Simulation summary

Calculations on the (120) surface of AlTa8IO25 (I-4) with DFT (r2SCAN) yield an E_surf of 1.1 J/m2.

With r²SCAN+rVV10, we obtain for Li₂ScZrSb₈O₁₅N (C2) a formation energy of -1.9 eV per atom.

With DFT (r2SCAN), we obtain for a Ta₂VRe₂(001) slab (I4mm) an E_surf of 3.5 J/m2.

Calculations on a Cs₂Te₂(100) slab (Pbam) with r²SCAN+rVV10 yield an ionization potential of 2.9 eV.

With evGW0, we obtain for Li₂AlBS₄ (I4̄) a calculated band gap of 5.1 eV.

Calculations on Mg₂Ti₃N₅ (R3̄m) (double counting: following, bands: r2scan, kelvin: 600, wavelength: 5000) with r²SCAN+DMFT at 600 K with no U on the anions yield a band gap in the paramagnetic state (DMFT optics) of 0.0 eV, a 5000 nm optical reflectivity within DMFT of 75 %, a DMFT-calculated linear absorption coefficient for 5000 nm light of 25.7 per μm, a ∫σ_DMFT(ω)dω/∫σ_band(ω)dω for ħω below 0.5 eV of 91 %, a solar-weighted absorptance of a smooth, flat surface from dynamical mean-field theory of 68 % and a T_vis of a 10 nm metal film from DMFT of 60 %.

With derived from AMSET without the carriers' screening of phonons (r²SCAN's bands fitted to HSE06's, with spin-orbit coupling), and from the phonons' Boltzmann equation (r²SCAN+rVV10), we obtain for SnGeSeS (P21/m) a dimensionless figure of merit at 900 K, optimised over electron concentration, with the phonon thermal conductivity scaled from 300 K of 1.54.

Calculations on Sn₇Te₂Cl₁₀ (P1) with r²SCAN+rVV10 yield a formation energy of -1.0 eV per atom.

Calculations on RbGaTe₂ (C2/c) with r²SCAN+rVV10 yield a total magnetic moment per atom of 0.0 μB/atom.

In experiments on NaVO3 (β, metamunirite, Pnma), the density is 2.92 g/cm³ (calculated from unit cell, X-ray). With DFT (r2SCAN), we obtain for NaVO₃ (Cc) a D_calc of 3.71 g/cm³ and a cohesive energy per atom of 5.29 eV per atom.

Calculations on Li₂PtIn (F4̄3m) with DFT (r2SCAN) yield a shear elastic modulus of 24 GPa and a modulus of elasticity of 66 GPa.

Calculations on WSb₂O₆ (P1̄) with r²SCAN with the gap of HSE06, with independent particles yield a k_film(532 nm) of 0.00 and a film refractive index at 532 nm of 2.45.

With DFT (r2SCAN), we obtain for Bi₅Al₂O₁₂ (C2/m) a D_calc of 8.57 g/cm³, a decomposition energy (negative if stable) of 76 meV per atom, a cohesive energy per atom of 4.44 eV per atom and a N(EF) of 0.30 per eV per atom.

Calculations on Cu₂MgSiTe₄ (I4̄2m) (temperature: 600, bands: hse06, carriers: electrons, doping: 19) with phonons at Γ and the response to a field (r²SCAN+rVV10) yield a low-frequency dielectric constant used as input to AMSET of 10.7 and an effective energy of the polar optical phonons of 32 meV.

Experiment gives BiSI (Pnma) an optical gap of 1.64 eV (optical absorption). With DFT (r2SCAN), we obtain for demicheleite-(I) (BiSI) a calculated band gap of 2.2 eV.

Calculations on SiO(SeO₃) (Pnma) with DD-r²SCANH with spin-orbit coupling yield a calculated band gap of 7.8 eV.

Calculations on 2H-WTe2 (P63/mmc) (temperature: 900, carriers: electrons, doping: 19) with phonons at Γ and the response to a field (r²SCAN+rVV10) yield a low-frequency dielectric constant used as input to AMSET of 15.1 and an effective energy of the polar optical phonons of 27 meV.

Calculations on LiFe₂F₇ (P2₁/c) with r²SCAN+U yield a bulk modulus of 46 GPa.

Calculations on Sc3Se4 (Cmmm) with DFT (r2SCAN) yield a shear elastic modulus of 46 GPa and a modulus of elasticity of 111 GPa.

With r²SCAN+rVV10, we obtain for ClO₃F (R3m) an atomic volume of 16 Å³/atom.

Calculations on AuSiP (P6₃mc) with DFT (r2SCAN) yield a D_calc of 6.97 g/cm³, a decomposition energy (negative if stable) of -112 meV per atom and a cohesive energy per atom of 4.06 eV per atom.

With Boltzmann equation in PET-MAD, on a structure that the potential relaxed and DFT didn't, we obtain for ZnAl2GeN4 (Pmn21) (temperature: 300) an average phonon thermal conductivity at 300 K from Boltzmann transport with an ML potential of 70.30 W m-1 K-1, a κph at 300 K along the most thermally conductive direction, from the BTE using a machine learning potential (MLP) of 71.75 W m-1 K-1, a lattice thermal conductivity along the least conductive direction at 300 K (BTE, machine-learned potential) of 67.46 W m-1 K-1, a lattice thermal conductivity anisotropy ratio κ_max/κ_min at 300 K (BTE, machine-learned potential) of 1.06, a κL,avg (300 K, isotopically pure, BTE, MLIP) of 75.54 W m-1 K-1 and a mean frequency-normalised phonon linewidth at 300 K from MLIP-based Boltzmann transport of 0.44 %.

With DFT (r2SCAN), we obtain for Cs₄BaSr₃Sb₃AsO₁₂ (P3) an atomic volume of 22 Å³/atom.

Calculations on ScHf2Ta3C6 (C2/m) with r²SCAN, from the optical spectrum yield a Drude plasma energy ħω_p of 5.74 eV.

Calculations on Cd₄BeSe₅ (I4̄) with hybrid DFT (HSE06) yield a calculated band gap of 2.0 eV.

Calculations on Ni₃Ga₂SbO₈ (R3̄m) with DFT (r2SCAN) yield a D_calc of 6.20 g/cm³, a decomposition energy (negative if stable) of 106 meV per atom, a cohesive energy per atom of 4.70 eV per atom and a N(EF) of 0.13 per eV per atom.

With DFT (r2SCAN), we obtain for Rh₃Ir₅Sb₈Se₆S₂ (P1) a bulk modulus of 136 GPa.

With DFT (PBEsol), we obtain for Zr₆NbN₈ (Fm3̄m) a total magnetic moment per atom of 0.0 μB/atom.

Calculations on KTaO2F (P3121) with DFT (r2SCAN) yield a formation energy of -2.8 eV per atom.

Calculations on Cs₂CuVTe₃S (P1̄) with Boltzmann equation in r²SCAN yield a Wigner coherence term as a fraction of the total lattice thermal conductivity at 300 K (r2SCAN, Boltzmann transport) of 48.84 %, a κL,max/κL,min at 300 K (r2SCAN, BTE) of 2.32, a κ_lat along the lowest-conductivity axis (T = 300 K, BTE, r²SCAN) of 0.16 W m-1 K-1, an average phonon linewidth-to-frequency ratio at 300 K from the Boltzmann transport equation with r2SCAN of 6.55 % and a κl,avg at T = 300 K (r²SCAN) of 0.24 W m-1 K-1.

With DFT (r2SCAN), we obtain for a La₂O₃(101̄4) slab (R3̄c) an E_surf of 0.9 J/m2.

Calculations on NiPd₃O₈ (P4₃32) with DFT (r2SCAN) yield a total magnetic moment per atom of 0.0 μB/atom.